Calculated properties

Q: What does rev-vdW-DF2//r2SCAN+rVV10 give for the reaction [C4H9S]* + MoO2(acac)2 → acac* + [C4H9S]MoO2(acac) (MoO2(acac)2 = bis(acetylacetonato)dioxomolybdenum) at a full inhibitor layer of butanethiol (bound by BuSH → C4H9S* + ½ H2; 5.6 per nm²), less one molecule per cell, on bare TiN(100) (1.78 nm² cell) (remark: not checked against measurements; a higher saddle may lie on the way; a structure isn't fully relaxed; from a constrained structure, not a true saddle; the reference layer relaxed to a lower form)?
A: The transition-state energy relative to the separated reactants is 3.11 eV.